Computed values

a single Zn adatom on monolayer MoTe2 / GGA-PBEsol (remark: the same calculation in r2SCAN+rVV10 missed its lab check on barriers) / lowest hopping diffusion barrier: 0.069 eV
F/MgO(100) (single adatom, bare surface) / r2SCAN+rVV10 (remark: this method missed its lab check on barriers) / lowest hopping diffusion barrier: 0.018 eV